Calculated properties

## orthorhombic rhodium monogermanide
optB88-vdW results
density of states within about 0.2 eV of the Fermi level: 0.464 states/eV per atom

## rhombohedral ordered Cd0.5Zn0.5Te [R3m, no. 160]
r²SCAN results
lattice constant a: 4.471 Å
lattice constant c: 22.06 Å

## hexagonal YPdAl [P-62m], (10-10) surface, 18.6 Å film
PET-MAD-S 1.6 (machine-learned potential) results
surface energy: 1.50 J/m2

## NaCl-type scandium monobismuthide
PET-OMAD-S (machine-learned potential) results
formation energy: -0.74 eV/atom

## tetragonal AgCuSn [I4/mmm, no. 139], (100) slab, 6.2 Å film
r²SCAN results
remark: doubtful: the cells may differ in a second way, such as a distortion that only some of them made, so their differences needn't come from the stated change
work function: 4.37 eV

## rhombohedral ScZnAlO4 [R3m, no. 160], point defect Ag_Zn, 1 in 4
GGA-PBEsol results
lattice constant a: 3.256 Å
lattice constant c: 25.17 Å
mean distance from the doped site to its 4 nearest neighbours: 2.172 Å
change in volume per atom: 1.971 %

## rutile hafnium dioxide, (110) slab, 6.9 Å film
GGA-PBE results
calculated band gap: 3.97 eV
measured: HfO2 (phase not stated): band gap = 6.0 eV (gate oxide)

## trigonal Ga3AsSb2 [P3m1, no. 156], under +3% of biaxial strain in the (0001) plane ({111} on the underlying cubic axes)
PBE+D3(BJ) results
remark: doubtful
density of states within about 0.4 eV of the Fermi level: 0.051 states/eV per atom

## monoclinic ordered W0.5Mo0.5Si2 [C2/m, no. 12]
GGA-PBE results
shortest distance between two atoms: 2.601 Å

## NaBi [P4/mmm], (110) surface, 12.0 Å film
GGA-PBEsol results
mean distance to the nearest neighbour: 3.326 Å
distance between the film's outermost nuclei: 10.20 Å
shortest distance between two atoms: 3.237 Å

## monoclinic Ni3Bi4 [C2/m, no. 12], (001) slab, 16.6 Å film
LDA results
work function: 4.24 eV

## trigonal PbSi11 [P3m1, no. 156], point defect As_Si (site 5 of 11), 1 in 44
PET-OMAD-S (machine-learned potential) results
substitution energy: 0.41 eV

## PbGe2Si3C6 [P31m]
GFN1-xTB (tight binding) results
transverse speed of sound in a polycrystal: 4.343 km/s
elastic Debye temperature: 620.0 K

## tetragonal ordered Hf0.5Ti0.5O2 [P-421m, no. 113]
GGA-PBE results
volume: 11.7 Å³/atom

## tetragonal SrSbSe2F [P4/nmm, no. 129]
HSE06@PBE results
remark: doubtful: the gap is so narrow that the bands may be crossed or inverted
calculated smallest direct gap: 0.086 eV

## LaSiGeNbO8 [I-4m2]
r2SCAN+rVV10 results
remark: doubtful
mean electron effective mass: 6.12 m_e

## orthorhombic NiSnO2Cl2 [Pmm2, no. 25], point defect V_Ni^{0}, 24-atom cell
rev-vdW-DF2 results
mean outward shift of the defect site's first shell of neighbours: 0.167 Å
largest shift of a host atom: 0.420 Å

## orthorhombic Ru2CoNiAl4 [Cmmm, no. 65]
GGA-PBEsol results
bulk modulus: 198 GPa

## orthorhombic ordered Ge0.25Si0.75O2 [Cmmm, no. 65], point defect V_Si^{0} (site 1 of 2), 24-atom cell
optB86b-vdW results
remark: doubtful: the moment doesn't fit the electron count, so bands are partly filled on this k-mesh
net spin moment of the cell: 3.654 μB
largest spin moment on one atom: 0.432 μB

## tetragonal indium monobismuthide [P4/nmm, no. 129], (100) slab, 14.9 Å film
GGA-PBE results
density of states within about 0.2 eV of the Fermi level: 0.439 states/eV per atom

## monoclinic ZrTi2N3 [C2/m, no. 12]
LDA results
remark: doubtful: it includes the strain energy of another functional's geometry
formation energy: -2.19 eV/atom

## monoclinic ordered SnS0.25Se0.5Te0.25 [Pm, no. 6], 2D sheet, 2 layers
LDA results
electron affinity: 3.98 eV

## hexagonal ZrMoN2 [P-6m2, no. 187]
GGA-PBEsol results
lowest optical phonon at the zone centre (negative if imaginary): 175.6 cm⁻¹

## cubic ordered Y2Mg0.5Zn0.5Se4 [F-43m, no. 216]
PET-OMAD-S (machine-learned potential) results
bulk modulus: 56 GPa

## 4H-SiC [P63mc], N substituting for C (site 2 of 2), 1 in 16
LDA results
remark: doubtful
net spin moment of the cell: 0.066 μB
largest spin moment on one atom: 0.008 μB

## orthorhombic LaYSc2O6 [Pmn21, no. 31]
SevenNet-0 (machine-learned potential) results
shear modulus (Hill average): 71.08 GPa
Young's modulus (Hill average): 184.5 GPa
highest zone-centre vibration of the computed cell: 623.8 cm⁻¹
energy of mixing from LaScO3 and YScO3 in the Pnma structure: 5.63 meV/atom
Poisson's ratio (Hill average): 0.298
longitudinal speed of sound in a polycrystal: 6.860 km/s

## orthorhombic FeCoNi [Imm2, no. 44], (010) slab, 5.2 Å film
LDA results
surface energy: 3.09 J/m2

## Nb2CN [Pmm2], neutral Nb vacancy (next to 4 C and 2 N), 32-atom cell
GGA-PBE results
density of states within about 0.4 eV of the Fermi level: 0.457 states/eV per atom

## monoclinic ordered Hf0.25Zr0.5Ti0.25Si0.75Ge0.25 [Pm, no. 6]
LDA results
density of states within about 0.4 eV of the Fermi level: 0.355 states/eV per atom

## rhombohedral ordered Hf0.2Zr0.8N [R-3m, no. 166], point defect V_Zr^{0} (site 1 of 2), 30-atom cell
GGA-PBE results
mean outward shift of the defect site's first shell of neighbours: 0.089 Å
largest shift of a host atom: 0.099 Å

## ReTcO6 [P4/mmm], neutral Tc vacancy, 32-atom cell, from the pure elements
MACE-MPA-0 (machine-learned potential) results
formation energy: 9.34 eV

## matlockite PbFCl, (100) slab, 10.2 Å film
RPBE results
electron affinity: 2.67 eV